Simulation summary

Task: estimate the HSE06 on r2SCAN+rVV10 geometries result for Al,V co-doped antipolar orthorhombic Pbca ZrO2 with 6.25% Al and 6.25% V on the cation sites (stress-free, Zr28Al2V2O64 SQS supercell, one configuration) (remark: not checked against measurements).
Answer: energy referenced to the monoclinic P2_1/c phase 96.9 meV per formula unit